First-principles data

wurtzite AlAs(11-20) (P63mc, #186), 12.0 Å thick layer
functional: HSE06
calculated energy band gap: 2.24 eV
measured: bulk AlAs (phase not stated): band gap 2.24 eV (4 K)

Al2CTe (R3m, #160)
functional: PBEsol
a-axis length: 3.625 Å
c-axis length: 20.01 Å

PdSeO3 (P21/m, #11), two-dimensional structure, 1-layer
functional: rev-vdW-DF2
energy of cleavage: 0.40 J/m²

GeSb2Se4, As_Se center (next to 3 Sb) in a sheet, doped with 25% arsenic, biaxially strained in-plane by +2.4%
functional: LDA
calculated gap between the highest occupied and lowest unoccupied levels: 0.000 eV

Sn3SeTe2 (C2/m), (010) surface, 13.1 Å film
functional: HSE06
electron affinity χ: 3.80 eV

TaNb3P4 (C2, #5), V_Nb^{×} center (site 2 of 2), 32-atom cell, μ_i = μ_i(pure element)
functional: SevenNet-l3i5 (machine-learned potential)
ΔE_f: 2.88 eV

WMoSe4 (Cm, #8), two-dimensional structure, 1-layer
functional: rev-vdW-DF2
IP: 5.43 eV

GaAlO3 (R-3, #148)
functional: LDA
V/N: 8.9 Å³ per atom

WMo3S8 (Pmm2, #25), V_Mo^{×} center (site 1 of 3), 24-atom cell, μ_i = μ_i(pure element)
functional: PBE+D3(BJ)
ΔE_f: 6.92 eV

HfZrO4 (P21, #4)
functional: HSE06@PBE
calculated maximum bandgap in the neighbourhood of the Fermi energy: 6.027 eV
calculated gap between the highest occupied and lowest unoccupied levels: 6.027 eV

TaVSn4S2Se10, sheet
functional: PBE
average nearest-neighbor distance: 2.552 Å
geometric thickness (center to center of the outermost atoms): 3.134 Å
a-axis length: 6.582 Å
unit-cell parameter b: 11.46 Å
average nearest-neighbor distance around V (CN = 6): 2.507 Å
average nearest-neighbor distance around Ta (CN = 6): 2.596 Å

Ga4Al2PAs5 (P3m1, #156), Ti_Ga center (site 4 of 4), on 1 of 12 sublattice sites
functional: PBEsol
total spin moment m_s of the cell: 0.998 μ_B
highest spin moment of any atom: 0.706 μ_B